crystal; space group; functional; wavenumber of the lowest-lying optical phonon at the Brillouin zone centre (negative if imaginary) [1/cm]; average high-frequency dielectric constant; lab value
O5Ta2; I4/mmm, #139; DFT-LDA; -180.5; 4.216; O5Ta2 (phase not stated): electronic permittivity 4.84 (from refractive index squared)